Simulation summary

When Cl on O's site next to Hf on Al's site in alpha-Al2O3 [R-3c] (in its lowest form at each charge) is calculated with r²SCAN (remark: the supercell may bias an open shell's anisotropy; not checked against measurements), the dE_f/dε_∥ ((001) biaxial strain, tension positive, charge state +1, EF = E_VBM) is -531 meV/%, the strain derivative of the defect formation energy for uniaxial stress along [100] (tensile strain positive), charge state +1, EF at the VBM, minimum over defect orientations is -214 meV/% and the maximum strain derivative of the defect formation energy over orientations, uniaxial tension along [100], charge state +1, Fermi level at the VBM is -165 meV/%. When B on Si's site next to N on O's site in Si2N2O [Cmc21] (in its lowest form at each charge) is calculated with DD-r²SCAN (remark: the supercell may bias an open shell's anisotropy; not checked against measurements), the dE_f/dε_∥ ((001) biaxial strain, tension positive, charge state -1, EF = E_VBM) is 31 meV/% and the strain sensitivity of the charged-state formation energy at the VBM, q = -1, uniaxial tensile stress along [100], signed per unit tensile strain is -12 meV/%. When Y on Ca's site next to a vacancy of F in CaF2 [Fm-3m] (in its lowest form at each charge) is calculated with HSE (remark: the supercell may bias an open shell's anisotropy; not checked against measurements), the dE_f/dε_∥ ((001) biaxial strain, tension positive, charge state +1, EF = E_VBM) is -1 meV/% and the strain sensitivity of the charged-state formation energy at the VBM, q = +1, uniaxial tensile stress along [110], signed per unit tensile strain is 0 meV/%. When a vanadium-on-Zr substitution in monoclinic zirconium dioxide (ground-state structure at each charge state q) is calculated with DD-r²SCAN (remark: the supercell may bias an open shell's anisotropy; not checked against measurements), the dE_f/dε for biaxial strain in the (001) plane, tension positive, q = 0 is 150 meV/% and the formation energy change per unit tensile strain under [100] uniaxial stress, defect charge 0 is 38 meV/%. We ran DD-r²SCAN on a complex of a Mg-on-Ga substitution and a Sn-on-Ga substitution in beta-gallium(III) oxide [C2/m] (ground-state structure at each charge state q) (remark: the supercell may bias an open shell's anisotropy; not checked against measurements) and found that its dE_f/dε_∥ ((001) biaxial strain, tension positive, charge state +1, EF = E_VBM) is -158 meV/% and its strain sensitivity of the charged-state formation energy at the VBM, q = +1, uniaxial tensile stress along [100], signed per unit tensile strain is -34 meV/%. When a complex of a C-on-Si substitution and a Hf-on-Si substitution in quartz (silica) [P3221] (ground-state structure at each charge state q) is calculated with HSE (remark: the supercell may bias an open shell's anisotropy; not checked against measurements), the dE_f/dε_∥ ((001) biaxial strain, tension positive, charge state +1, EF = E_VBM) is -86 meV/%, the strain derivative of the defect formation energy for uniaxial stress along [100] (tensile strain positive), charge state +1, EF at the VBM, minimum over defect orientations is -46 meV/% and the maximum strain derivative of the defect formation energy over orientations, uniaxial tension along [100], charge state +1, Fermi level at the VBM is -31 meV/%. When a complex of a Ga-on-Sn substitution and a Ga-on-Sn substitution in rutile tin dioxide (ground-state structure at each charge state q) is calculated with r²SCAN (remark: the supercell may bias an open shell's anisotropy; not checked against measurements), the dE_f/dε_∥ ((001) biaxial strain, tension positive, charge state -1, EF = E_VBM) is 74 meV/% and the strain sensitivity of the charged-state formation energy at the VBM, q = -1, uniaxial tensile stress along [100], signed per unit tensile strain is 15 meV/%. We ran DD-r²SCAN on a complex of a Mg-on-Hf substitution and a Ti-on-Hf substitution in ordered Hf0.5Zr0.5O2 [Pc] (ordered alloy, lowest-energy configuration for each charge state) (remark: the pair may not be bound; the supercell may bias an open shell's anisotropy; not checked against measurements) and found that its dE_f/dε_∥ ((001) biaxial strain, tension positive, charge state -3, EF = E_VBM) is -12 meV/% and its strain sensitivity of the charged-state formation energy at the VBM, q = -3, uniaxial tensile stress along [100], signed per unit tensile strain is 59 meV/%. We ran HSE on a complex of a P-on-Si substitution and a Ti-on-Si substitution in beta-silicon nitride (ground-state structure at each charge state q) (remark: the supercell may bias an open shell's anisotropy; not checked against measurements) and found that its dE_f/dε for biaxial strain in the (001) plane, tension positive, q = 0 is -66 meV/%, its dE_f/dε for uniaxial stress ∥ [100] (ε > 0 in tension, q = 0, min. over orientations) is -57 meV/% and its rate of change of the formation energy with uniaxial-stress tensile strain along [100], q = 0, highest value over orientations is 14 meV/%.